Computed values

According to r2SCAN meta-GGA, substitutional Cu (for Co) at the B20-CoSi/WC-TaN (001)/(0001) coincidence interface, TaN Ta-terminated (area per solute 1.54 nm², supercell with 8:21 surface cells, rotation angle 0°, in-plane strains in TaN of -0.5% and -1.5%) (remark: not checked against measurements; an idealized interface, with no sites tried inside the TaN; r2SCAN probably overstates its magnetism; the host has moments that may be an artifact; the interface was relaxed in a higher electronic state) has a minimum segregation energy over all sites, relative to a substitutional site in bulk CoSi (negative if bound) of -0.48 eV.
According to r2SCAN molecular dynamics, the recoil ejection of HfF from the surface of rearranged form of amorphous HfO2 with F, then modified (O replaced by 2 F: 1.7 per nm²) (simulated at 0 K in a 1.19 nm² cell, one trajectory: HfF (5 Hf-O and 2 Hf-F bonds to the surface, Hf 3.35 Å below the highest atom) kicked as a whole along the outward normal with 18.64 eV) (remark: may be off, as the trajectory didn't conserve energy well; a learned potential made the glass) has a polar emission angle of HfF3O on clearing the surface of 17 °, an in-plane translational energy of HfF3O on leaving the surface of 0.29 eV, an internal kinetic energy E_kin,int of HfF3O on clearing the surface of 1.62 eV, an E_k(slab) when the HfF3O gets clear of the surface of 2.22 eV and a largest displacement of any substrate atom when the HfF3O fragment breaks free of the surface of 1.37 Å.
According to r2SCAN on HSE06 geometries, substitutional calcium on the aluminum site complexed with a copper interstitial (Ca_Al–Cu_i) in sapphire (aluminum oxide) (charge +1, spin 1/2, about C1 symmetry, nucleus: O with 1 Cu at 1.86 Å, 3 Al at 1.87 to 2.08 Å and 1 Ca at 2.31 Å, 1.86 Å from the atom with the most spin) (remark: in a test radical the isotropic part was over 25% off the all-electron value) has a ¹⁷O isotropic hyperfine coupling constant of -41.7 MHz and a ¹⁷O dipolar hyperfine coupling T (A∥ = a_iso + 2T) of -23.0 MHz.
According to RPBE on rescaled rev-vdW-DF2 geometries, subsurface O_i at the Si-terminated hexagonal MoSi2(10-11) surface (7 O adatoms per cell (9.8 nm⁻²), the most weakly bound one moved to its preferred subsurface site no deeper than 2.15 Å while the rest remain adsorbed) (remark: the same calculation in rev-vdW-DF2 missed its lab check on pure metals; the layer reconstructs the surface, and other reconstructions may be lower; a whole plane shifted sideways, so it may depend on the slab's size; metastable, as a structure with a displaced host atom lies lower) has an E_rel with respect to O_ads of 1.12 eV.
According to HSE06 hybrid DFT, interstitial H near the interface of SiO2 on the polar faces of GaN (1.5 Å into the amorphous SiO2 from interface 1, the Ga face, (0001), of GaN against SiO2, bonded to 1 O at charge +1, bonded to 1 Ga at charge -1) (remark: one site in one model; this method missed its lab check; includes rebonding) has a mass-weighted distortion ΔQ (+1/-1) of 5.8 amu^½ Å.
According to ωB97M-V/SMD//B3LYP-D4, HF2⁻-mediated Si–O bond scission in aqueous SiF3-OZr(OH)3 (a molecular model of zirconium silicate) (associative attack at 1 molar etchant, with 3 more water molecules included explicitly) (remark: this method missed its lab check; the metal has fewer neighbors than in many solids, so may react far more easily than its film; the metal may hold too few waters; forms with a further bridge, which can be much lower, were left out) has a Gibbs free energy barrier at 25 °C (largest rise from the reactants or any preceding minimum) of 55.6 kJ mol⁻¹ and a log10 k (Eyring, per bond, k in s⁻¹, 25 °C, 1 M etchant) of 3.0.
At the r2SCAN on HSE06 geometries level, substitutional hafnium on the silicon site complexed with a sodium interstitial (Hf_Si–Na_i) in α-quartz silicon dioxide (charge 0, spin 1/2, about C1 symmetry, nucleus: O with 1 Si at 1.60 Å and 1 Hf at 1.95 Å, 1.95 Å from the atom with the most spin) (remark: this charge is never the stable one) shows a quadrupolar coupling constant χ of oxygen-17 of -2.49 MHz and a site spin magnetisation (Voronoi-cell integration) of 0.049 electrons.
At the G0W0@ωB97X-D3(BJ)//ωB97X-D3(BJ) level, gaseous W(CO)(NH3) (name: ammine(carbonyl)tungsten) (remark: not checked against measurements) shows an ionization energy of occupied level 13, counted from the highest, degenerate levels grouped of 18.7 eV, an ionization energy of occupied level 14, counted from the highest, degenerate levels grouped of 29.8 eV and an ionization energy of occupied level 15, counted from the highest, degenerate levels grouped of 33.9 eV.
According to r2SCAN+rVV10, a top Ga atom (originally bonded to 3 N and 2 Cl) carrying 2 H (the surface has 2 Cl fewer) on GaN(0001) with 0.75 ML Cl (relative to top-layer Ga) (periodic surface cell, 1.05 nm² in area) (remark: a state may be metastable; the polar slab has an unscreened field) has a q_Bader(Ga) of 1.39 e, a total Bader charge on the ligands of -0.70 e, an outward displacement of the Ga atom of 2.73 Å, a shortest Ga–surface bond length of 2.30 Å and a no. of Ga-surface bonds left of 2.
According to r2SCAN-D4//ωB97X-D3(BJ), RhF6 + CH3OH → Rh(CH3O)F5 + HF (gas-phase protonolysis) (remark: the same calculation in ωB97M-V missed its lab check on activation energies; a structure keeps a stray imaginary mode) has a quartet-path enthalpy barrier at 298 K measured from the separated reactants of 16.7 kJ mol⁻¹.
According to G0W0@ωB97X-D3(BJ)//ωB97X-D3(BJ), gaseous VCl2 (name: vanadium dichloride) (remark: not checked against measurements) has an ionization energy of occupied level 1, counted from the highest, degenerate levels grouped of 9.7 eV, an ionization energy of occupied level 2, counted from the highest, degenerate levels grouped of 10.3 eV, an ionization energy of occupied level 3, counted from the highest, degenerate levels grouped of 11.9 eV, an ionization energy of occupied level 4, counted from the highest, degenerate levels grouped of 12.3 eV, an ionization energy of occupied level 5, counted from the highest, degenerate levels grouped of 12.3 eV and an ionization energy of occupied level 6, counted from the highest, degenerate levels grouped of 13.6 eV.
At the HISS level, a C vacancy with added 3 H near the interface of SiO2 on the polar faces of 4H-SiC (3.8 Å deep in 4H-SiC, interface 1, Si-face (0001) 4H-SiC/SiO2) (remark: one site in one model; shallow levels aren't counted) shows a stable charge state in the p-type limit (E_F at the top of the 4H-SiC valence band) of 3 e and a stable charge state for E_F at the 4H-SiC conduction band minimum of -1 e.
At the HSE06 hybrid DFT level, substitutional lithium on the aluminum site complexed with substitutional scandium on the aluminum site (Li_Al–Sc_Al) in wurtzite aluminum nitride (P63mc) (charge 0, spin 1, about Cs symmetry, nucleus: Sc with 5 N at 2.02 to 2.88 Å, part of the defect, 4.42 Å from the atom with the most spin) (remark: transition-metal guests' couplings missed their lab check) shows a smallest-magnitude principal value of the ⁴⁵Sc hyperfine tensor of -0.44 MHz, an intermediate-magnitude principal value of the ⁴⁵Sc hyperfine tensor of -0.44 MHz, a largest-magnitude principal value of the ⁴⁵Sc hyperfine tensor of 5.16 MHz and a core spin-polarisation part of the isotropic HFCC of scandium-45 of -0.50 MHz.
At the rev-vdW-DF2 level, COOH adsorbed on Ru(10-15) precovered with 2.2 tmm per nm² (1.35 nm² cell, tmm: trimethylenemethane) (remark: this method missed its lab check on clean surfaces; the layer rearranges into a lower form than its reference; the search may have missed a lower arrangement of the layer) shows a formation energy relative to H2O(g), CH4(g) and H2(g) of 0.87 eV and an adsorption energy relative to that on the clean surface (positive = destabilized) of 0.10 eV.
According to optB88-vdW//rev-vdW-DF2, the reaction Rh(CH2CHCHCH2)(Cp)* → Rh(CH2CHCCH2)(Cp)* + H* on Rh(111) precovered with 1.9 (Cp) per nm² (slab area 1.57 × 10⁻¹⁴ cm² per cell) (remark: the same calculation in rev-vdW-DF2 missed its lab check on clean surfaces' barriers; an adsorbate's ring lies on the surface, and has nearly left its metal; an adsorbed state may be short-lived; DFT didn't follow the whole path) has an energy barrier for the surface reaction from the adsorbed initial state of 0.92 eV.
At the HSE06 hybrid DFT level, substitutional aluminum on the silicon site complexed with a fluorine interstitial (Al_Si–F_i) in 4H-silicon carbide (P63mc) (4H polytype, charge -1, spin 1/2, on the hexagonal site of Si, about C1 symmetry, nucleus: Si with 4 C at 1.83 to 1.89 Å, 1.83 Å from the atom with the most spin, mean of 2 alike) (remark: this charge is never the stable one; the isotropic part lacks core polarization) shows an isotropic ²⁹Si hyperfine parameter A_iso of 29.3 MHz and an axial component b of the ²⁹Si hyperfine tensor (A∥ = a + 2b) of -1.22 MHz.